We ran r2SCAN+rVV10 on TcO3F (P-42_1m, tetragonal) and found that its heat of formation is -1.61 eV atom⁻¹. We ran DFT-HSE06 on AuCrTeSe (R3m, rhombohedral) and found that its heat of formation is -0.46 eV atom⁻¹. We ran r2SCAN+rVV10 on Th5Bi3Sb (P63/mcm) and found that its heat of formation is -0.79 eV atom⁻¹. We ran r2SCAN+rVV10 on Li3GeS3 (R-3, rhombohedral) and found that its heat of formation is -1.10 eV atom⁻¹. Experimentally, Na2TiO3 (phase not stated) has a formation enthalpy of -1591.2 kJ/mol (298 K). We ran DFT-HSE06 on Na2TiO3 (C2/c, monoclinic) and found that its heat of formation is -2.47 eV atom⁻¹. We ran DFT-r2SCAN on SnTe2 (P-3m1, trigonal) and found that its heat of formation is -0.13 eV atom⁻¹. We ran r2SCAN+rVV10 on In2ICl (R-3m) and found that its heat of formation is -0.69 eV atom⁻¹. When BiBrF2 (Pmmn, orthorhombic) is calculated with vdW-DF-cx, the heat of formation is -1.84 eV atom⁻¹. When Cs3H(SH)2 (C2/m) is calculated with r2SCAN+rVV10, the heat of formation is -0.78 eV atom⁻¹. We ran DFT-r2SCAN on KTlPb2Te4 (I-42m, tetragonal) and found that its heat of formation is -0.49 eV atom⁻¹. We ran DFT-r2SCAN on Lu3YOs2 (P4/mmm, tetragonal) and found that its heat of formation is -0.21 eV atom⁻¹. When Ba2Ga2H9F (R3, rhombohedral) is calculated with DFT-PBE, the heat of formation is -0.57 eV atom⁻¹.